Simulation summary

Co5Ga4As2 (R-3m) was studied in r2SCAN meta-GGA, where its volume equals 14.3 Å³/atom.